First-principles data

At the r2SCAN level, P substituting for N in β-Si₃N₄ (#176) (N sublattice position coordinated by 3 Si atoms, mean separation 1.73 Å, total spin magnetization 1 μB (charge state +1), 0 μB (charge state 0), metastable state of the 0 defect) (remark: one charge is never the lowest (negative U); this method missed its lab check) shows a (1+/0) donor level above the valence band of 1.46 eV and a (1+/0) donor level below the conduction band of 3.53 eV. According to scalar-relativistic r²SCAN, a pair of neutral O and Sr atoms in vacuum (Sr → O (at rest), vs. E_lab, classical scattering on the repulsive part of V(r), lowest state found) (remark: not checked against measurements) has a Sn at 648 eV of 442 eV Å², a Sn at 1943 eV of 811 eV Å², a Sn at 6477 eV of 1300 eV Å² and a Sn at 19430 eV of 1730 eV Å². According to RPBE on rescaled r²SCAN geometries, a free-standing 0.96 nm diameter [0001] nanowire of Pd2Si (P-62m) (18 atoms per repeat, as Pd12Si6) (remark: this method missed its lab check on elements' work functions) has a work function of 4.32 eV. At the transition-state theory on optB88-vdW//r²SCAN+rVV10 level, the reaction O-H* + Ru(acac)3 → O-Ru(acac)2* + Hacac (Ru(acac)3 = tris(acetylacetonato)ruthenium) at a full inhibitor layer of acetic acid (bound by AcOH + OH* → C2H3O2* + H2O; 3.4 per nm²) on amorphous SiO₂ film surface with an areal OH density of 4.1/nm² (in-plane cell area 1.45 nm², pressure of the gas 10 Pa) (remark: not checked against measurements; an unconfirmed saddle; crowded by its periodic images; one patch of a glass that a learned potential made; the slab has a lower form; with estimated vibrations) shows a log10 of the net turnover frequency in s⁻¹ at 150 °C, neglecting competing reactions of -18.8, a log10 of the net turnover frequency in s⁻¹ at 250 °C, neglecting competing reactions of -13.4 and a log10 of the net turnover frequency in s⁻¹ at 350 °C, neglecting competing reactions of -11.7. According to RPBE on rescaled r²SCAN geometries, an added fluorine atom in amorphous TiSi (mean across simulation boxes, uncorrected for zero-point motion) (remark: not checked against measurements; a saddle's energy may be too low, if the glass itself settled; for H in metallic glasses such barriers are mostly above the measured ones; a learned potential made the glass) has a permeation activation energy (per atom, referenced to gas-phase F₂) of -0.95 eV. At the HSE06 (partly with r²SCAN force constants) + T-matrix and Boltzmann transport level, W on a lattice site in diamond cubic Si (1×10^20 uncharged defects per cm³, each with 2 unpaired electrons) (remark: the same calculation in r2SCAN missed its lab check; leaves out scattering by the defect's spin or reorientation; from a small supercell, whose images affect the defect strongly) shows a mean inverse phonon lifetime at 1 THz from the defect mass difference alone of 1.1 ns⁻¹, a mean inverse phonon lifetime at 1.5 THz from the defect mass difference alone of 9.3 ns⁻¹, a mean inverse phonon lifetime at 2 THz from the defect mass difference alone of 94 ns⁻¹, a mean inverse phonon lifetime at 3 THz from the defect mass difference alone of 180 ns⁻¹, a mean inverse phonon lifetime at 4 THz from the defect mass difference alone of 77 ns⁻¹ and a mean inverse phonon lifetime at 6 THz from the defect mass difference alone of 72 ns⁻¹. According to PBEsol ΔSCF on r²SCAN geometries, a B interstitial in c-BN (charge +1, atom: B with 4 N at 1.55 to 1.63 Å, 2.7 Å from the defect) (remark: such values missed their lab check, which had only other elements) has a B 1s BE shift vs. pristine crystal of 0.87 eV. At the HSE06 on r²SCAN geometries level, a Ga atom (bonded to 5 O; 3.51 Å from the defect) at an O vacancy holding one H (charge +1; as H on metal; the missing O was bonded to 1 In and 2 Ga; nearest metals Ga at 1.8 Å, In at 1.9 Å, Ga at 2.2 Å, Ga at 3.6 Å and Ga at 3.7 Å) in amorphous In-Ga-Zn oxide (In:Ga:Zn = 1:2:1) (remark: such values missed their lab check; a learned potential made the glass; includes a lasting rearrangement of the glass) shows a quadrupole interaction constant C_Q of the ⁷¹Ga nucleus of -30.4 MHz. At the optB88-vdW//rev-vdW-DF2 level, the atomic Br(ads) layer on ZrSi₂(021) (Si-term., c < a < b) (supercell area of 0.92 nm²) (remark: not checked against measurements) shows a mean formation energy per adsorbate at 1.1 per nm², against Br₂(g) of -2.23 eV, a mean formation energy per adsorbate at 2.2 per nm², against Br₂(g) of -2.21 eV, a mean formation energy per adsorbate at 3.3 per nm², against Br₂(g) of -2.18 eV, a mean formation energy per adsorbate at 4.4 per nm², against Br₂(g) of -2.05 eV, a mean formation energy per adsorbate at 5.5 per nm², against Br₂(g) of -1.96 eV and a mean formation energy per adsorbate at 6.6 per nm², against Br₂(g) of -1.90 eV. At the ωB97M-V//ωB97X-D3(BJ) level, the gas-phase dissociative ionization e⁻ + MoCl4(NEtMe) → MoCl3(NEtMe)⁺ + Cl + 2 e⁻ (remark: not checked against measurements) shows a thermochemical reaction threshold ΔE(0 K) of 9.80 eV. According to RPBE//rev-vdW-DF2, the decomposition step of surface-bound cyclic CCCH₂CHCHCHCHCH to cyclic CCCH₂CHCHCCHCH plus adsorbed H on Al/Ir-terminated IrAl(110) (remark: not checked against measurements) has a reaction energy at infinite separation of the adsorbed species of 0.29 eV. At the HSE06 on r²SCAN geometries level, an O atom (bonded to 2 In and 2 Zn at 1.93 to 2.20 Å) in amorphous In-Ga-Zn-O (In:Ga:Zn = 5:1:3) (defect-free quenched configuration #2) (remark: such values missed their lab check; a learned potential made the glass) shows a C_Q(¹⁷O) of -3.64 MHz. According to ωB97M-V//ωB97X-D3(BJ), the gas-phase dissociative electron attachment e⁻ + Ti(SMe)4 → Ti(SMe)3 + SMe⁻ (remark: not checked against measurements) has a thermochemical reaction threshold ΔE(0 K) of 0.95 eV. At the r²SCAN+rVV10//rev-vdW-DF2 level, rhombohedral scandium iodide ScI₃ (#148) (remark: not checked against measurements; counts from a magnetic state of an element, which rev-vdW-DF2 finds nonmagnetic) shows a ΔHf (from solid Sc and I₂ gas) of -1.7 eV/atom. At the HSE06 on r²SCAN geometries level, an O atom (bonded to 3 In at 2.04 to 2.25 Å) in indium gallium oxide (amorphous, 3 In per 1 Ga) (defect-free quenched configuration #4) (remark: such values missed their lab check; a learned potential made the glass) shows a C_Q(¹⁷O) of 5.85 MHz. According to rev-vdW-DF2, the reaction Ir(hfac)(CO)* → Ir(hfac)* + CO* on Ir(111) (hfac: hexafluoroacetylacetonate) has an Ir-C bond length in the transition state (breaking bond) of 2.72 Å, a magnitude of the TS imaginary frequency with the slab atoms held fixed of 50 cm^-1, a Bader charge on the adsorbate in the transition state (net) of -0.16 e and a ZPE correction to the forward barrier of 0.02 eV. At the r²SCAN+rVV10 level, polar orthorhombic (Pca21) ZrO2 with Sc on 6.25% of the cation sites and compensating vacancies on 1.56% of the O sites (clamped to the polar phase's (111) plane at +3% biaxial strain, in its own lowest orientation, one quasi-random Zr30Sc2O63 cell) (remark: the best-oriented polar phase is strongly distorted) shows a volume per cation of 34.95 Å3 and a σin-plane, mean (+ tensile, − compressive) of 7.2 GPa. At the r²SCAN+rVV10 level, Hf(NEt2)4 adsorbed on bare β-Mo2N(001) (coverage 0.69 per nm², intact) (remark: the surface is metastable, as it has a lower form) shows a net Bader charge of the adsorbate of -0.32 e and a ΔΦ of -1.19 eV. According to r2SCAN, V_O + N near the interface of a-Al₂O₃ on a-InGaZnO₄ (0.4 Å into the a-Al₂O₃ from interface 2) (remark: one site in one model; includes a wider rearrangement of the stack; not checked against measurements) has an energy required to remove the N atom to a free neutral atom at fixed defect charge +1 of 4.14 eV. According to harmonic transition-state theory on r²SCAN+rVV10//rev-vdW-DF2, the reaction Al(Me-amd)I2* → AlI2* + Me-amd* on Al/Co-terminated CoAl(110) (Me-amd: N,N'-dimethylacetamidinate) (remark: the same calculation in rev-vdW-DF2 missed its lab check on barriers; an adsorbate has partly split; the energy of spin polarization is rev-vdW-DF2's; close to its periodic image, so may depend on the cell's size; only an estimate, as no saddle converged; the slab's lower magnetic state isn't used; further bonds break past the saddle) has a log10 of the forward rate constant in s⁻¹ at 200 °C of -18.8, a log10 of the forward rate constant in s⁻¹ at 300 °C of -13.6 and a log10 of the forward rate constant in s⁻¹ at 400 °C of -10.0. At the r2SCAN level, an O atom (bonded to 3 In and 1 Zn; 3.22 Å from the defect) at an O vacancy holding one H (charge +1; as H on metal; the missing O was bonded to 2 In, 1 Ga and 1 Zn; nearest metals In at 2.1 Å, Ga at 2.1 Å, In at 2.2 Å, Zn at 2.4 Å and Zn at 3.4 Å) in amorphous In-Ga-Zn-O (In:Ga:Zn = 4:1:1) (remark: such values missed their lab check; a learned potential made the glass) shows a C_Q(¹⁷O) of -3.40 MHz and a ηQ of 0.79. According to ωB97X-D3(BJ), the gas-phase ligand exchange TaF5 + AlI3 → TaF4I + AlFI2 has a length of the first reactant's tantalum–fluorine bond undergoing reaction of 1.85 Å, a MBO of the reacting Ta–F bond in reactant 1 of 1.07, a first reactant's Hirshfeld charge on tantalum of 1.04 e, a r(Al-I) for the reacting bond of reactant 2 of 2.43 Å, an Al-I Mayer BO (reacting bond, reactant 2) of 1.29 and a Hirshfeld charge of the aluminum atom in the second reactant of 0.35 e. According to optB88-vdW//rev-vdW-DF2, acac(ads) + NH₃(ads) → Hacac(ads) + NH₂(ads) on Rh(211) (Hacac: acetylacetone (enol), acac: acetylacetonate) (remark: not checked against measurements) has a reaction energy at infinite separation of the adsorbed species of -0.04 eV. At the PBE0-D3(BJ)//ωB97X-D3(BJ) level, the gas-phase dissociative ionization e⁻ + BCl(OtBu) → BCl⁺ + OtBu + 2 e⁻ (remark: not checked against measurements) shows a thermochemical reaction threshold ΔE(0 K) of 14.09 eV. According to transition-state theory on ωB97M-V//r²SCAN+rVV10, the reaction O-H* + HfCp(NMe2)3 → O-Hf(C5H5)(NMe2)2* + HNMe2 (HfCp(NMe2)3 = (cyclopentadienyl)tris(dimethylamido)hafnium) at a full inhibitor layer of benzenethiol (bound by PhSH + OH* → C6H5S* + H2O; 4.2 per nm²) on amorphous HfO₂ film surface with an areal OH density of 6.7/nm² (in-plane cell area 1.19 nm², pressure of the gas 10 Pa) (remark: not checked against measurements; a higher saddle may lie on the way; a surface atom is drawn up, over an unknown barrier; an unconfirmed saddle; one patch of a glass that a learned potential made; with estimated vibrations) has an Arrhenius parameter Ea for the rate constant from the adsorbed state at 250 °C of 2.97 eV, a log k (base 10, k in s⁻¹) for the surface reaction from the adsorbed state at 250 °C of -20.5 and a log10 of the reaction probability at 250 °C of -31.6. According to rev-vdW-DF2, an ordered monolayer of the carboxylic acid C3H6O2 (R-COOH → RCOO* + H*, R = ethyl, H* on a surface anion) on bare monoclinic ZrO2(-111) (4.51 molecules per nm², 2 per cell) (remark: not checked against measurements) has a reaction energy per molecule relative to the uncoated surface and gas-phase molecules (negative = favorable) of -1.97 eV and an areal reaction energy ΔE/A (uncoated surface and gas as reference, ΔE < 0 favorable) of -8.9 eV/nm². At the r2SCAN level, an O atom (bonded to 1 In and 2 Ga; 3.72 Å from the defect) at interstitial H (charge +1; as a hydroxyl; nearest metals Zn at 2.5 Å, In at 2.6 Å, Ga at 2.7 Å, In at 2.8 Å and Zn at 2.9 Å) in amorphous In-Ga-Zn-O (In:Ga:Zn = 1:1:4) (remark: such values missed their lab check; a learned potential made the glass) shows a C_Q(¹⁷O) of 4.43 MHz and a ηQ of 0.42. At the transition-state theory on r²SCAN+rVV10 level, the reaction Si-N + NH3 → Si-NH2 + H-N of one molecule with one Si-N bond in amorphous Si₄₄N₆₂H₂₆ (a model of SiN:H at 20 at.% H concentration) (for one representative 1.72 Å Si–N bond, attacked Si coordinated by 4 N, leaving N by 3 Si, at 123° and 147° to the breaking bond) (remark: not checked against measurements; the glass is a bond-switching model; other bonds change too; may be several orders of magnitude too high; the attacked bond doesn't fully break; no tunnelling or back reaction) shows a log₁₀ k (k in s⁻¹, from the reactant complex, 25 °C) of -56.3 and a base-10 logarithm of the per-bond reaction rate in s⁻¹ under equilibrium with the gas phase (p = 1 bar, T = 25 °C) of -61.5. At the LAK on r²SCAN geometries level, an O atom (of a hydroxyl; neighbours Zn at 1.96 Å (which has 4 O), In at 2.13 Å (5 O); H at 0.966 Å; 0.97 Å from the defect) at interstitial H (charge +1; as a hydroxyl; nearest metals Zn at 2.5 Å, In at 2.7 Å, Ga at 3.2 Å, Ga at 3.4 Å and Zn at 3.5 Å) in a-InGaZnO₄ at a low density of 5.24 g/cm³ (remark: such values missed their lab check; a learned potential made the glass) shows a C_Q(¹⁷O) of -6.52 MHz and a ηQ of 0.57. According to r²SCAN+rVV10, one H2 molecule in amorphous SiO_x network with stoichiometry x = 1.75 (represented by Si₄₀O₇₀) (guest stationary in the most stable position of one cell, its centre 3.04 Å from the nearest atom of the empty glass, nearest guest–host pair H–O at 2.78 Å) (remark: the glass is a bond-switching model) has a total Bader charge of the molecule of 0.00 e, a molecular bond length of 0.746 Å, a largest shift in position of a host atom of 0.03 Å and a strain energy stored in the glass of 0.00 eV. According to HISS + transition-state theory with a kT/h prefactor, a regular indium–oxygen bond near the interface of amorphous SiO₂ deposited on amorphous InGaZnO₄ (model 2) (0.4 Å into the amorphous SiO2 from interface 1, total charge 0, reaction: In-O + H2O → In-OH + H-O) (remark: one path at one site in one model; the bonds that change differ from those named; an end point may not be fully relaxed; may include a change elsewhere in the stack; the start differs between HSE06 and r2SCAN; not checked against measurements) has an order of magnitude, log10(k/s⁻¹), of the forward rate with zero-point vibrational energy correction at 125 °C of -17.4 and an order of magnitude, log10(k/s⁻¹), of the forward rate with zero-point vibrational energy correction at 400 °C of -4.8. At the r²SCAN+rVV10 level, AlMe2Cl adsorbed on bare Ti(0001) (coverage 0.84 per nm², intact) (remark: this method missed its lab check; the slab's magnetism is unchecked; the slab's magnetism is probably much exaggerated; at best metastable, as a reacted form is lower in r2SCAN+rVV10) shows an Ead with ½ E([AlMe2Cl]2) as the gas-phase reference of -1.55 eV.